crystal & case & method & remark & vertical charge transition level above the Si VBM (charge +1 → 0) [eV] & relaxation energy after the vertical transition from charge +1 to 0 [eV] & vertical charge transition level above the Si VBM (charge 0 → +1) [eV] & relaxation energy after the vertical transition from charge 0 to +1 [eV] & 1D configuration coordinate offset ΔQ, charge states +1/0 [amu^½ Å] \\
\hline
silicon vacancy near the interface between SiO$_{2}$ and Si(001) in model 3 & 4.9 Å on the Si side of interface 1, site bonded to 4 Si atoms & HSE06 & one site in one model; a nearby site is lower; a lower state of another sort isn't counted; a broken-symmetry spin state; this method missed its lab check & 0.29 & 0.17 & -0.02 & 0.14 & 2.0 \\